Computed values

compound  space group  functional  remark  energy of mixing from Sc2O3 and La2O3 in the C2/m structure [meV/atom]
Sc₅LaO₉  Cm, no. 8  r2SCAN meta-GGA  doubtful: the cell and its end members may not have kept one structure  53.81
Sc₂La₄O₉  Cm, no. 8  HSE12s  doubtful: the cell and its end members may not have kept one structure  58.95